Calculated properties

With DFT-PBE, we obtain for TaZrC in P3m1 a density of states within about 0.4 eV of the Fermi energy of 0.768 states/eV per atom. Calculations on NbReS4 in P-3m1 with PBE+D3(BJ) yield a density of states within about 0.4 eV of the Fermi energy of 0.696 states/eV per atom, a spin polarization P close to the Fermi level of 6.66 % and a largest single-site spin moment (m_max) of 0.334 Bohr magnetons. With vdW-DF, we obtain for SbBr4 in Cmmm (remark: doubtful) a density of states within about 0.4 eV of the Fermi energy of 0.493 states/eV per atom. Calculations on CsW3O9 in P6/mmm (at 2.5 GPa) with DFT-PBEsol yield a density of states within about 0.4 eV of the Fermi energy of 0.119 states/eV per atom. Calculations on Ir2Ni6TaSi3 in Pm with DFT-r2SCAN yield a density of states within about 0.4 eV of the Fermi energy of 0.472 states/eV per atom. With DFT-r2SCAN, we obtain for HfTiVN3 in P3m1 a density of states within about 0.4 eV of the Fermi energy of 0.511 states/eV per atom. Calculations on NiSi in Pnma (at the lattice parameters of TiSi) with RPBE yield a density of states within about 0.4 eV of the Fermi energy of 0.610 states/eV per atom. Calculations on Ca2Hg2CTe in P-6 with DFT-PBEsol yield a density of states within about 0.4 eV of the Fermi energy of 0.329 states/eV per atom. Calculations on AgCu2Sb in P3m1 with PW91 yield a density of states within about 0.4 eV of the Fermi energy of 0.341 states/eV per atom. With DFT-PBEsol, we obtain for PdP6H12O4 in C2/m a density of states within about 0.4 eV of the Fermi energy of 0.139 states/eV per atom. With optB88-vdW, we obtain for In3Ag5O4 in C2/m a density of states within about 0.4 eV of the Fermi energy of 0.285 states/eV per atom. Calculations on YbC6 in P63/mmc (-2.25% biaxial strain in the (0001) plane, other dimensions held) with PBE+D4 yield a density of states within about 0.4 eV of the Fermi energy of 0.194 states/eV per atom, a strain energy of 29.26 meV atom⁻¹ and an average in-plane stress (σxx + σyy)/2 (tensile > 0) of -21.49 GPa. Calculations on ReTe2 in Pa-3 with rev-vdW-DF2 yield a density of states within about 0.4 eV of the Fermi energy of 1.024 states/eV per atom and an energy per atom referenced to the R3m structure of 35.94 meV atom⁻¹. Calculations on Ga2AlB3N6 in P3m1 with PBE+D3(BJ) yield a density of states within about 0.4 eV of the Fermi energy of 0.260 states/eV per atom. With DFT-PBEsol, we obtain for Fe3NiSi in P213 (+1.2% isotropic strain within the (001) plane) a density of states within about 0.4 eV of the Fermi energy of 0.927 states/eV per atom, a spin polarization P close to the Fermi level of -28.53 %, a largest single-site spin moment (m_max) of 2.171 Bohr magnetons, a strain energy of 3.114 meV atom⁻¹ and an average in-plane stress (σxx + σyy)/2 (tensile > 0) of 3.789 GPa. With vdW-DF-cx, we obtain for T2-V5B2Si (under uniaxial strain of +1% in the [110] direction) a density of states within about 0.4 eV of the Fermi energy of 0.476 states/eV per atom. With RPBE, we obtain for Ga3V3As8 in P-6 a density of states within about 0.4 eV of the Fermi energy of 0.467 states/eV per atom, a spin polarization P close to the Fermi level of 25.67 % and a largest single-site spin moment (m_max) of 0.388 Bohr magnetons. With RPBE, we obtain for beta-pyrochlore RbOs2O6 a density of states within about 0.4 eV of the Fermi energy of 0.606 states/eV per atom. Calculations on MoSiC2 in P3m1 with DFT (LDA) yield a density of states within about 0.4 eV of the Fermi energy of 0.423 states/eV per atom. With rev-vdW-DF2, we obtain for Ge7SiC8 in P3m1 a density of states within about 0.4 eV of the Fermi energy of 0.171 states/eV per atom. With DFT-PBEsol, we obtain for MoSnO4 in Cmmm (shear strain of +1.2% between the [010] and [100] directions) a density of states within about 0.4 eV of the Fermi energy of 0.437 states/eV per atom and a largest single-site spin moment (m_max) of 1.334 Bohr magnetons. Calculations on ZrTiCu2 in P4mm with DFT-r2SCAN yield a density of states within about 0.4 eV of the Fermi energy of 0.734 states/eV per atom, a spin polarization P close to the Fermi level of 5.33 % and a largest single-site spin moment (m_max) of 1.014 Bohr magnetons. With DFT-PBEsol, we obtain for MnFe4B2P in I4/mcm (-1.5% biaxial strain in the (100) plane) a density of states within about 0.4 eV of the Fermi energy of 0.870 states/eV per atom, a spin polarization P close to the Fermi level of -23.42 %, a largest single-site spin moment (m_max) of 1.822 Bohr magnetons, a strain energy of 4.861 meV atom⁻¹ and an average in-plane stress (σxx + σyy)/2 (tensile > 0) of -5.387 GPa. With LAK, we obtain for Ta3VW2N6 in Pmm2 a density of states within about 0.4 eV of the Fermi energy of 0.335 states/eV per atom. Calculations on MoS2 in P21/m with LAK yield a density of states within about 0.4 eV of the Fermi energy of 0.279 states/eV per atom. With DFT-PBE, we obtain for WRuIr2O8 in Cmmm (-0.5% isotropic strain within the (010) plane) a density of states within about 0.4 eV of the Fermi energy of 0.385 states/eV per atom, a strain energy of 1.243 meV atom⁻¹ and an average in-plane stress (σxx + σyy)/2 (tensile > 0) of -3.260 GPa. Calculations on Al4Zr2C5 in R-3m (+1.5% isotropic strain within the (0001) plane) with optB88-vdW yield a density of states within about 0.4 eV of the Fermi energy of 0.166 states/eV per atom. Calculations on Nb4AlC3 in P63/mmc (+3.6% shear strain between [1-100] and [11-20]) with DFT (LDA) yield a density of states within about 0.4 eV of the Fermi energy of 0.290 states/eV per atom. With DFT-r2SCAN, we obtain for Pt2NCl in P42 (+1.5% isotropic strain within the (001) plane) a density of states within about 0.4 eV of the Fermi energy of 0.572 states/eV per atom. With DFT-PBE, we obtain for MnFeP2 in Cm a density of states within about 0.4 eV of the Fermi energy of 0.723 states/eV per atom, a spin polarization P close to the Fermi level of -14.55 % and a largest single-site spin moment (m_max) of 0.632 Bohr magnetons. Calculations on SnSi7C4Ge4 in P3m1 (at 20 GPa) with GFN1-xTB (tight binding) (remark: doubtful: the cells may differ in a second way, such as a distortion that only some of them made, so their differences needn't come from the stated change) yield a density of states within about 0.4 eV of the Fermi energy of 0.231 states/eV per atom. Calculations on PbSiCSn in Cm (P = 0.5 GPa) with DFT-r2SCAN yield a density of states within about 0.4 eV of the Fermi energy of 0.303 states/eV per atom.